Crystal & Space group & Case & Method & Result \\
\hline
orthorhombic PbSi₂CGe₂ & Imm2 & - & HSE06 & cell volume per atom 21.8 Å³ per atom \\
VRu3 & P63/mmc & - & r²SCAN & crystallographic density Dx 10.95 g/cc; average nearest-neighbor distance 2.612 Å; lattice constant a 5.419 Å; lattice constant c 4.223 Å; average Ru-site bond length (12 nearest neighbors) 2.671 Å \\
orthorhombic intermetallic Ti₂AgAl₃ & Cmmm & +0.75% (010) biaxial strain & TM & near-Fermi-level density of states (DOS, window half-width ≈ 0.2 eV) 0.493 states/eV per atom; E_strained − E_unstrained 1.015 meV/atom; half-trace of the in-plane stress tensor (compression negative) 1.534 GPa \\
trigonal intermetallic NiRhAl₂ & P3m1 & - & optB88-vdW & near-Fermi-level density of states (DOS, window half-width ≈ 0.2 eV) 0.604 states/eV per atom; average Fermi velocity 3.994 10⁵ m/s \\